Calculated properties

crystal  functional  remark  common logarithm of the desorption rate coefficient k_des in s⁻¹ at 200 °C  common logarithm of the desorption rate coefficient k_des in s⁻¹ at 300 °C  common logarithm of the desorption rate coefficient k_des in s⁻¹ at 400 °C
Al(CH3)3/Mo(321)  detailed balance with unit sticking on r2SCAN+rVV10//rev-vdW-DF2  the same calculation in rev-vdW-DF2 missed its lab check on binding energies; some starts fell apart, so it may be short-lived  -11.7  -6.5  -2.9